First-principles data

We ran PBE+rVV10L on a freestanding sheet of trigonal NbSeTe (space group P-3m1) (1 layer) (remark: doubtful) and found that its workfunction is 5.26 eV.

When orthorhombic NiTiSi2(100) surface (space group Pmn21) (7.6 Å film) is calculated with r²SCAN, the workfunction is 4.35 eV.

When the (001) surface of YP (space group Fm-3m) (22.4 Å film) is calculated with r²SCAN, the workfunction is 4.15 eV.

We ran GGA-PBEsol on cubic PtSrSi(001) surface (space group P213) (6.5 Å film) and found that its workfunction is 3.52 eV.

We ran BLYP on tetragonal AlCoFe2(110) surface (space group P4/mmm) (5.8 Å film) and found that its workfunction is 4.04 eV.

When C54 TiGe2(001) surface (8.8 Å film) is calculated with GGA-PBE, the workfunction is 3.86 eV.

When rhombohedral Ni2CoFe4(0001) surface (space group R-3m) (5.7 Å film) is calculated with GGA-PBE, the workfunction is 3.75 eV.

We ran GGA-PBEsol on the (110) surface of LiIrGa2 (space group Fm-3m) (10.6 Å film) and found that its workfunction is 4.39 eV.

We ran PW91 on monoclinic Al3Cu4(100) surface (space group C2/m) (12.7 Å film) and found that its workfunction is 4.23 eV.

When B20 SnRh(001) surface (5.1 Å film) is calculated with GGA-PBEsol, the workfunction is 4.46 eV.

We ran revPBE on the (11-20) surface of Hf4CN3 (space group R-3m) (4.8 Å film) and found that its workfunction is 2.95 eV.

We ran DFT-LDA on orthorhombic CoReP(010) surface (space group Pnma) (5.7 Å film) and found that its workfunction is 5.23 eV.

We ran DFT-LDA on a (100) surface slab of TiTaSi2 (about 10 Å thick (on the ordered crystal's own axes)) and found that its workfunction is 4.31 eV.

When orthorhombic ordered W0.5Mo0.5Si2(010) surface (space group Cmmm) (15.8 Å film) is calculated with GGA-PBE, the workfunction is 4.47 eV.

We ran PBEsol+SOC on trigonal Cu2AsBr(11-20) surface (space group P3m1) (8.9 Å film) and found that its workfunction is 4.97 eV.

We ran revPBE on a (10-10) surface slab of AuS (about 10 Å thick, with Te for the outermost S) and found that its workfunction is 4.93 eV.